Simulation summary

1. gaseous InHF2, name: difluorohydridoindium: ωB97M-V//ωB97X-D3(BJ) (remark: not checked against measurements) IE_v 12.75 eV, adiabatic ionisation potential (AIP) for forming the rearranged cation 8.92 eV, electron affinity at the fixed neutral geometry 0.16 eV, adiabatic electron affinity (EA_a) 1.50 eV, E(neutral) − E(anion) at the anion's equilibrium geometry 2.54 eV
2. gaseous AlMe2(NCO), name: (isocyanato)dimethylaluminium: B2GP-PLYP-D3(BJ)//ωB97X-D3(BJ) (remark: not checked against measurements) IE_v 9.99 eV, adiabatic ionization energy 9.40 eV, adiabatic electron affinity (EA_a) 0.37 eV, E(neutral) − E(anion) at the anion's equilibrium geometry 1.31 eV